Formula & System & Functional & Remark & Defect level (+1/-1) above E$_V$ of a-InGa$_3$Zn$_2$O$_8$ [eV] \\
\hline
hydrogen interstitial close to the amorphous HfO$_2$/amorphous InGa$_3$Zn$_2$O$_8$ interface & site in a-InGa$_3$Zn$_2$O$_8$ at 0.9 Å from interface no. 1, coordinated by 1 O in the +1 state and by 1 O in the -1 state & TASK & one site in one model; one charge is only metastable; the glass itself may hold the carrier; includes a wider rearrangement of the stack; the H stays a proton, with its electrons on the stack's own atoms; the same calculation in HSE06 missed its lab check & 3.22 \\